First-principles data

At the r2SCAN-L level, TiTa2NbS8 (P2/m) (+3.6% shear strain between [100] and [001]) shows a density of states within about 0.4 eV of the Fermi energy of 0.497 states/eV per atom.